DFT results

compound  symmetry  case  functional  remark  result  observed
Zr2Al4C5  C2/m  Co-for-Al substitution (site 2 of 2), 1-in-12 replacement  PET-OMat-S (machine-learned potential)  -  substitutional energy 1.98 eV  -
Pt8Mn  I4/mmm  -  GGA-PBEsol  -  atomic volume 14.8 Å³/atom  -
K2P3  Fddd  neutral K vacancy (8-fold site), calculated in a cell of 40 atoms  DFT-LDA  doubtful: the moment doesn't fit the electron count, so bands are partly filled on this k-mesh  net spin magnetisation per cell 0.615 μB; max. atomic spin moment ms 0.087 μB  -
Rh2O3(II)  -  (1 0 0)-oriented surface, 14.5 Å thick  GGA-PBEsol  -  computed band gap 0.34 eV  bulk Rh2O3 (Rh2O3-I, corundum, R-3c): optical gap 1.22 eV (indirect, weak transition near 830 nm, reflectance)
CuAu-type IrNb  -  Mo-for-Ir substitution, 1-in-16 replacement  GGA-PBEsol  -  D(E) averaged from about 0.4 eV below to about 0.4 eV above EF 0.838 states/eV per atom  -
In2PdCa  Cmcm  -  r²SCAN+SOC  -  D(E) averaged from about 0.2 eV below to about 0.2 eV above EF 0.385 states/eV per atom  -
Al11FeLa  P-1  neutral Al vacancy (next to 10 Al), calculated in a cell of 26 atoms  HSE  -  D(E) averaged from about 0.4 eV below to about 0.4 eV above EF 0.344 states/eV per atom  -
Hf2Ge  I4/mcm  Ru-for-Hf substitution, 1-in-16 replacement  HSEsol  -  D(E) averaged from about 0.4 eV below to about 0.4 eV above EF 0.364 states/eV per atom  -